Calculated properties

Compound	Symmetry	System	Functional	Remark	Result
cubic monogermane	I-43m	at 1 GPa	mBEEF	doubtful	hole mass (harmonic mean over directions) 1.063 m_e
orthorhombic SAsF3	Pnma	-	vdW-DF-cx	-	hole mass (harmonic mean over directions) 2.994 m_e
ZrO2	P42/nmc	+0.75% shear strain between [100] and [001]	TASK	doubtful	hole mass (harmonic mean over directions) 1.572 m_e
SnGe3Se3Te	Pm	+1.2% biaxial strain in the (001) plane	rev-vdW-DF2	-	hole mass (harmonic mean over directions) 0.383 m_e; energy relative to the unstrained cell 1.511 meV/atom; mean in-plane stress, positive in tension 0.824 GPa
cubic CdSc2O4	Fd-3m	at 4 GPa	DFT (PBEsol)	-	hole mass (harmonic mean over directions) 0.861 m_e
mixed-valence perovskite CsAuBr3	-	-0.8% biaxial strain parallel to (001)	revTPSS	-	hole mass (harmonic mean over directions) 0.166 m_e; energy relative to the unstrained cell 0.599 meV/atom; mean in-plane stress, positive in tension -0.319 GPa
tetragonal Pb4SnSTe4	I4/mmm	-	DFT (PBEsol)	doubtful: the gap is so narrow that the bands may be inverted	hole mass (harmonic mean over directions) 0.088 m_e
orthorhombic Ba2SrTi3O9	Amm2	-	DFT-LDA	doubtful	hole mass (harmonic mean over directions) 1.189 m_e
tetragonal ordered Mo0.5W0.5O3	P4mm	-2.4% strain along [110], no Poisson relaxation	DFT (r2SCAN)	doubtful: two programs disagree under PBEsol	hole mass (harmonic mean over directions) 2.435 m_e; energy relative to the unstrained cell 13.68 meV/atom
orthorhombic carbon diselenide	Pnma	-	rVV10	-	hole mass (harmonic mean over directions) 1.029 m_e
monoclinic AgCdSbS4	C2	C2 atomic arrangement	DFT (r2SCAN)	-	hole mass (harmonic mean over directions) 1.869 m_e; energy relative to the I-4 order 160.7 meV/atom
trigonal RaMgBiH	P3m1	-	DFT (PBEsol)	-	hole mass (harmonic mean over directions) 0.682 m_e; shear modulus (Hill average) 22.49 GPa; Young's modulus (Hill average) 54.89 GPa; elastic constant C11 78.26 GPa; elastic constant C12 25.32 GPa
tetragonal Sc2VPO8	I-4m2	at 6 GPa	vdW-DF3-opt2	-	hole mass (harmonic mean over directions) 4.932 m_e
beta-NaFeO2-type zinc germanium dinitride	-	+2% strain along [001], no Poisson relaxation	DFT (r2SCAN)	-	hole mass (harmonic mean over directions) 0.515 m_e; energy relative to the unstrained cell 5.132 meV/atom; uniaxial stress, positive in tension 7.266 GPa
Bi2S3	Pccn	+0.8% biaxial strain in the (001) plane	DFT (r2SCAN)	doubtful	hole mass (harmonic mean over directions) 0.563 m_e
C4H12Br4FeAs	F-43m	+1.5% shear strain between [001] and [110]	rVV10	-	hole mass (harmonic mean over directions) 1.053 m_e; largest spin moment on one atom 3.673 μB; energy relative to the unstrained cell 0.058 meV/atom; shear stress 0.083 GPa